crystal & space group & system & method & remark & result \\
\hline
Pd8W & I4/mmm, #139 & - & PBEsol & - & softest optical mode frequency at q = 0 (negative if unstable) 113.7 1/cm \\
O6SrTeZr & P312, #149 & - & PBEsol & - & softest optical mode frequency at q = 0 (negative if unstable) 85.22 1/cm; average ε∞ 3.705; polarization-averaged long-wavelength refractive index 1.925; refractive index difference ne − no -0.267 \\
TaNbSe5 & P4/nmm & - & PBEsol & - & softest optical mode frequency at q = 0 (negative if unstable) -39.62 1/cm \\
Al7CoCu4 & Cmm2, #35 & - & EAM (force field) & - & softest optical mode frequency at q = 0 (negative if unstable) -32.80 1/cm \\
C8H6BrN3O2 & P-1, #2 & at 4 GPa & rVV10 & - & softest optical mode frequency at q = 0 (negative if unstable) 57.51 1/cm \\
Ir2PtCu & P4/mmm & - & PBEsol & - & softest optical mode frequency at q = 0 (negative if unstable) 91.17 1/cm \\
Ba5Mg & P-62m & - & PET-OMat-S (machine-learned potential) & - & softest optical mode frequency at q = 0 (negative if unstable) 29.28 1/cm \\
FeMo5 & C2/m, #12 & - & MACE-MPA-0 (machine-learned potential) & - & softest optical mode frequency at q = 0 (negative if unstable) 125.8 1/cm \\
Rh3Te2 & R32, #155 & - & PET-OMat-S (machine-learned potential) & - & softest optical mode frequency at q = 0 (negative if unstable) 106.8 1/cm \\
NiAg5 & Cmmm & - & EAM (force field) & - & softest optical mode frequency at q = 0 (negative if unstable) 97.11 1/cm \\
GeRu7Si6 & P4/mmm, #123 & - & MACE-MPA-0 (machine-learned potential) & - & softest optical mode frequency at q = 0 (negative if unstable) 48.09 1/cm \\
ReV4 & I4/m, #87 & - & PET-OMat-S (machine-learned potential) & - & softest optical mode frequency at q = 0 (negative if unstable) 173.2 1/cm \\
ordered ZnS0.25Se0.5Te0.25 & Pmm2, #25 & - & PBEsol & - & softest optical mode frequency at q = 0 (negative if unstable) 58.17 1/cm \\
La5As4Sb & R-3m & - & SevenNet-l3i5 (machine-learned potential) & - & softest optical mode frequency at q = 0 (negative if unstable) 44.49 1/cm \\
As2BaNbO8 & P-3m1, #164 & - & MACE-MPA-0 (machine-learned potential) & - & softest optical mode frequency at q = 0 (negative if unstable) -80.81 1/cm \\
Ni2PtRu3 & Pmma, #51 & - & SevenNet-0 (machine-learned potential) & - & softest optical mode frequency at q = 0 (negative if unstable) 45.67 1/cm \\
BiI6KMg & P312, #149 & - & PBEsol & - & softest optical mode frequency at q = 0 (negative if unstable) 18.73 1/cm; average ε∞ 4.503; polarization-averaged long-wavelength refractive index 2.122; refractive index difference ne − no -0.245 \\
Pb4SeTe4Zn & R3m, #160 & - & PET-MAD-S 1.6 (machine-learned potential) & - & softest optical mode frequency at q = 0 (negative if unstable) -31.54 1/cm \\
Al2O5Zr & Cmcm, #63 & - & MACE-MPA-0 (machine-learned potential) & - & softest optical mode frequency at q = 0 (negative if unstable) -66.07 1/cm \\
CrFe5Pd & R3m, #160 & - & r2SCAN & doubtful & softest optical mode frequency at q = 0 (negative if unstable) 16.27 1/cm \\
BaAg2PbSi & I4mm & - & PET-OMat-S (machine-learned potential) & - & softest optical mode frequency at q = 0 (negative if unstable) 18.25 1/cm \\
B4CCl6O & R3m, #160 & - & HSE06+D3 & - & softest optical mode frequency at q = 0 (negative if unstable) 27.16 1/cm \\
RuGa2Al6 & P-62m & - & PBEsol & - & softest optical mode frequency at q = 0 (negative if unstable) 92.43 1/cm \\
Al2BiO8Sb & Immm, #71 & - & PBEsol & - & softest optical mode frequency at q = 0 (negative if unstable) 70.29 1/cm \\
Cu4TeSeS6 & P1 & - & PET-OMat-S (machine-learned potential) & - & softest optical mode frequency at q = 0 (negative if unstable) 45.58 1/cm \\
Pt3Se4 & C2/m & - & PBEsol & - & softest optical mode frequency at q = 0 (negative if unstable) 72.34 1/cm \\
AsBIn6P2Sb4 & Cm, #8 & - & PET-MAD-S 1.6 (machine-learned potential) & - & softest optical mode frequency at q = 0 (negative if unstable) -111.6 1/cm \\
Mo2V2W & R-3m, #166 & - & PBEsol & - & softest optical mode frequency at q = 0 (negative if unstable) 180.1 1/cm \\
ordered Ge0.5Si0.5O2 & C222_1, #20 & +1.5% biaxial strain in the (010) plane & PBEsol & - & softest optical mode frequency at q = 0 (negative if unstable) 60.37 1/cm; average ε∞ 2.542; polarization-averaged long-wavelength refractive index 1.594 \\
Cu2ErMg & Fm-3m, #225 & - & PBEsol & not the ground state & softest optical mode frequency at q = 0 (negative if unstable) 84.49 1/cm \\
ordered Hf0.75Zr0.25O2 & P-42m, #111 & - & r2SCAN & - & softest optical mode frequency at q = 0 (negative if unstable) 65.29 1/cm; average ε∞ 4.815; polarization-averaged long-wavelength refractive index 2.194; refractive index difference ne − no -0.115 \\
Ti5Ni6Al & Immm & - & PBEsol & - & softest optical mode frequency at q = 0 (negative if unstable) -45.84 1/cm \\